Calculations on PtMnLa₂O₆ [R3̄, No. 148] with r2SCAN, averaged at 300 K yield a mean hole mass of 3.10 mₑ. With a calculation of effective masses (r2SCAN on HSE06's structure, without spin-orbit coupling), we obtain for Li5Al3Si2P2 [P-4m2] a mean hole mass of 0.36 mₑ, a density-of-states mass of the electrons of 0.48 mₑ, an electron mass in the lightest direction of 0.28 mₑ, an electron mass in the heaviest direction of 0.94 mₑ, an electrons' distance to the next band at their edge of 0.76 eV and a density-of-states mass of the holes of 1.13 mₑ. Calculations on BaHf2SnO6 [R3m] with r2SCAN+rVV10, averaged at 300 K yield a mean hole mass of 1.23 mₑ. With r2SCAN, averaged at 300 K, we obtain for PbSr₃O₄ [Pm3̄m, No. 221] a mean hole mass of 0.20 mₑ. With r2SCAN+rVV10, averaged at 300 K, we obtain for PNCl₂ [Cmc2₁, No. 36] a mean hole mass of 3.05 mₑ. With r2SCAN+rVV10, averaged at 300 K, we obtain for GaGeSe [P3̄m1, No. 164] a mean hole mass of 0.45 mₑ. With r2SCAN+rVV10, averaged at 300 K, we obtain for Au₂BaS₂ [I4₁/amd, No. 141] a mean hole mass of 0.79 mₑ. With a calculation of effective masses (r2SCAN on HSE06's structure, without spin-orbit coupling), we obtain for BiGeSbO₆ [P312, No. 149] a mean hole mass of 0.64 mₑ, a density-of-states mass of the electrons of 0.44 mₑ, an electron mass in the lightest direction of 0.37 mₑ, an electron mass in the heaviest direction of 0.69 mₑ, an electrons' distance to the next band at their edge of 1.68 eV and a density-of-states mass of the holes of 1.01 mₑ. With r2SCAN, averaged at 300 K, we obtain for AgSbS₂ [C2, No. 5] a mean hole mass of 0.63 mₑ. With r2SCAN+D4, averaged at 300 K, we obtain for alpha-GaGeTe a mean hole mass of 0.24 mₑ. Calculations on MgPH [Ama2, No. 40] with r2SCAN, averaged at 300 K yield a mean hole mass of 0.58 mₑ. With r2SCAN, averaged at 300 K, we obtain for BiLiTe₂ [R3̄m, No. 166] a mean hole mass of 0.645 mₑ. With r2SCAN, averaged at 300 K, we obtain for FeKSeS [C2/m, No. 12] a mean hole mass of 1.36 mₑ. Calculations on AlBe₂AsSe₂ [Pmn2₁, No. 31] with r2SCAN+rVV10, averaged at 300 K yield a mean hole mass of 0.41 mₑ. Calculations on TlHS [P2₁, No. 4] with a calculation of effective masses (r2SCAN on HSE06+D3's structure, without spin-orbit coupling) yield a mean hole mass of 0.39 mₑ, a density-of-states mass of the electrons of 0.81 mₑ, an electron mass in the lightest direction of 0.31 mₑ, an electron mass in the heaviest direction of 0.95 mₑ, an electrons' distance to the next band at their edge of 0.79 eV and a density-of-states mass of the holes of 0.61 mₑ. Calculations on Ge₇Si₅ [P31m, No. 157] with r2SCAN+rVV10, averaged at 300 K yield a mean hole mass of 0.35 mₑ. Calculations on Hg₂Mn₄Sr₃P₆ [C2/m, No. 12] with r2SCAN+rVV10, averaged at 300 K yield a mean hole mass of 0.39 mₑ. With r2SCAN, averaged at 300 K, we obtain for ThTeO5 [C2/c] a mean hole mass of 2.80 mₑ. Calculations on ScGeTe₃ [R3̄, No. 148] with r2SCAN, averaged at 300 K yield a mean hole mass of 0.45 mₑ. With r2SCAN, averaged at 300 K, we obtain for MnCaPH [P4/nmm, No. 129] a mean hole mass of 1.10 mₑ. With r2SCAN, averaged at 300 K, we obtain for PdAgRb₂Cl₅ [P4/mmm, No. 123] a mean hole mass of 0.493 mₑ. Calculations on InTeCl [Pnnm] with r2SCAN+rVV10, averaged at 300 K yield a mean hole mass of 1.03 mₑ. Calculations on Ag₂YLiP₂ [P3̄m1, No. 164] with r2SCAN+rVV10, averaged at 300 K yield a mean hole mass of 0.189 mₑ. Calculations on phenacite-type Ge₃N₄ with PBEsol, averaged at 300 K yield a mean hole mass of 2.98 mₑ. With a calculation of effective masses (r2SCAN on HSE06's structure, without spin-orbit coupling), we obtain for In₄GeSiS₄ [P3m1, No. 156] a mean hole mass of 0.57 mₑ, a density-of-states mass of the electrons of 0.24 mₑ, an electron mass in the lightest direction of 0.23 mₑ, an electron mass in the heaviest direction of 0.32 mₑ, an electrons' distance to the next band at their edge of 0.42 eV and a density-of-states mass of the holes of 1.36 mₑ. With r2SCAN, averaged at 300 K, we obtain for AuK [Fm3̄m, No. 225] a mean hole mass of 2.69 mₑ. Calculations on MgCa₃Si₂ [P2₁/m, No. 11] with r2SCAN+rVV10, averaged at 300 K yield a mean hole mass of 0.44 mₑ. With r2SCAN, averaged at 300 K, we obtain for chalcopyrite MnGeAs₂ a mean hole mass of 0.99 mₑ. Calculations on delafossite-type TaCuN₂ with r2SCAN+rVV10, averaged at 300 K yield a mean hole mass of 0.40 mₑ. Calculations on SnBeAc₂O₆ [R3̄, No. 148] with r2SCAN, averaged at 300 K yield a mean hole mass of 1.49 mₑ. Calculations on chalcopyrite ZnGeP₂ [I4̄2d, No. 122] with a calculation of effective masses (r2SCAN on HSE06's structure, without spin-orbit coupling) yield a mean hole mass of 0.39 mₑ, a density-of-states mass of the electrons of 1.11 mₑ, an electron mass in the lightest direction of 0.31 mₑ, an electron mass in the heaviest direction of 0.47 mₑ, an electrons' distance to the next band at their edge of 0.39 eV and a density-of-states mass of the holes of 0.48 mₑ. In experiments on it, the hole mass is 0.5 m_e (260 to 430 K, transport). With r2SCAN, averaged at 300 K, we obtain for Rb2ZrV2O8 [P-3] a mean hole mass of 14.86 mₑ.